Calculated properties

| Formula | Space group | System | Theory | Result |
|---|---|---|---|---|
| wurtzite TeZn | P6_3mc | biaxial ε∥ = +0.8%, (0001) plane | bond-order (force field) | strain energy 1.051 meV per atom; mean in-plane stress σ∥ (positive = tensile) 0.760 GPa |
| NbSSe | - | two-dimensional structure, uniaxial strain of +3% in the sheet plane, transverse to the shortest primitive vector | CHGNet 0.3.0 (machine-learned potential) | strain energy 3.082 meV per atom; uniaxial stress as force per unit width (positive for tension) 1.055 N/m |
| SrCaTi2O6 | Cmmm | -1% biaxial strain in the (001) plane | RPBE+U | strain energy 2.068 meV per atom; mean in-plane stress σ∥ (positive = tensile) -2.738 GPa |
| CrI2 | P2_1 | -1% uniaxial deformation along [100] | SevenNet-l3i5+D3(BJ) (machine-learned potential) | strain energy 0.351 meV per atom; uniaxial stress σ (positive in tension) -0.383 GPa |
| In2N5Sc2Y | R-3m | biaxial ε∥ = -0.5%, (0001) plane | DFT (PBE) | strain energy 0.782 meV per atom; mean in-plane stress σ∥ (positive = tensile) -2.045 GPa |
| BaPb | Cmcm | -0.8% biaxial strain in the (001) plane | MACE-MPA-0 (machine-learned potential) | strain energy 0.852 meV per atom; mean in-plane stress σ∥ (positive = tensile) -0.406 GPa |
| MgS2Sr | R-3m | -1% uniaxial deformation along [11-20] | DFT (PBE) | strain energy 0.580 meV per atom; uniaxial stress σ (positive in tension) -0.786 GPa |
| BaSrZrNbO6 | F-43m | -0.8% biaxial strain in the (110) plane | PET-OMat-S (machine-learned potential) | strain energy 1.675 meV per atom; mean in-plane stress σ∥ (positive = tensile) -2.299 GPa |